Computed values

Task: estimate the DFT (r2SCAN) result for the iron iridium germanide Fe6IrGe (R-3m, No. 166).
Answer: formation energy per atom -0.10 eV atom⁻¹

Task: estimate the DFT (r2SCAN) result for the beryllium manganese fluoride BeMnF4 (I41/amd, No. 141).
Answer: formation energy per atom -3.20 eV atom⁻¹

Task: estimate the DFT (r2SCAN) result for the yttrium scandium hydride Y2ScH6 (I4/mmm, No. 139).
Answer: formation energy per atom -0.77 eV atom⁻¹

Task: estimate the DFT (r2SCAN) result for Gd3CON (P3m1, No. 156).
Answer: formation energy per atom -1.78 eV atom⁻¹